Simulation summary

DFT-r2SCAN predicts that an O atom (bonded to 1 In, 1 Ga and 1 Zn at 1.84 to 2.16 Å) in amorphous InGaZnO4 (defect-free, quenched sample 3) (remark: such values missed their lab check; a learned potential made the glass) has a quadrupole coupling C_Q of ¹⁷O of 5.49 MHz and a field-gradient asymmetry η of 0.71.